Simulation summary

intermetallic La8CoPd3 (space group No. 166)
functional: DFT-PBEsol
electronic density of states near the Fermi level (within about 0.4 eV): 1.173 states/eV per atom

hafnium zirconium tin selenide (Hf2Zr2SnSe10) (space group No. 164), neutral vacancy on the zirconium sublattice, 45-atom cell
functional: r²SCAN+D3(BJ)
average outward movement of the atoms coordinating the defect site: -0.140 Å
maximum atomic displacement in the host lattice: 0.155 Å

cadmium zinc oxide (CdZn2O3) (space group No. 9)
functional: hybrid DFT (HSE06)
calculated smallest direct gap: 1.729 eV

Ge2Bi2Se5 (space group P-3m1), sheet, 2 layers
functional: DFT (LDA)
VBM depth below vacuum: 5.55 eV

α-ZrSi (space group No. 62), (110) slab, 9.9 Å film
functional: hybrid DFT (HSE06)
remark: doubtful: it includes the strain energy of another functional's geometry
E_surf: 1.94 J m-2

intermetallic Mg2YNi (space group No. 63)
functional: r²SCAN+rVV10
remark: doubtful: it includes the strain energy of another functional's geometry
heat of formation: -0.20 eV atom⁻¹

AlIn5As4Sb2 (space group No. 156), neutral vacancy on the indium sublattice (site 2 of 5), 36-atom cell
functional: DFT (r2SCAN)
remark: doubtful: the moment doesn't fit the electron count, so bands are partly filled on this k-mesh
net spin magnetization integrated over the cell: 1.883 μB
largest atomic spin magnetic moment: 0.272 μB

CaGa2Sn (space group Pnma), (100) surface, 10.7 Å film
functional: v2-sregTM
calculated Eg: 0.00 eV

scandium phosphide (Sc3P) (space group No. 62), magnesium dopant on a scandium site (3-fold site), 1 in 24
functional: DFT (r2SCAN)
remark: doubtful: a label or description may not fit the structure that was computed
average nearest-neighbor distance at the 3-coordinate dopant site: 2.820 Å

Mg5In (space group C2/m), Al substituting for Mg (site 3 of 3), 1 in 45
functional: optB88-vdW
electronic density of states near the Fermi level (within about 0.4 eV): 0.365 states/eV per atom

La6SnBi (space group P4/mmm), neutral Bi-on-La antisite (next to 2 Bi, 8 La and 2 Sn), 32-atom cell
functional: DFT (r2SCAN)
average outward movement of the atoms coordinating the defect site: -0.046 Å
maximum atomic displacement in the host lattice: 0.323 Å

intermetallic BaMg8Al4 (space group No. 139), calcium dopant on a magnesium site (10-fold site), 1 in 32
functional: SevenNet-0 (machine-learned potential)
ΔE_sub: -0.05 eV

intermetallic Y2FeIrGa4 (space group No. 38)
functional: HISS
remark: not the ground state
calculated Eg: 0.00 eV

Ga2TeSe2 (space group No. 1)
functional: hybrid DFT (HSE06)
calculated Eg: 2.05 eV

Hf2Ta3WSn2 (space group Pm)
functional: PET-OMat-S (machine-learned potential)
atomic volume: 20.0 Å3/atom

CoLaBC (space group No. 129)
functional: DFT-PBEsol
electronic density of states near the Fermi level (within about 0.4 eV): 0.938 states/eV per atom
near-EF spin polarization: -25.10 %
largest atomic spin magnetic moment: 0.372 μB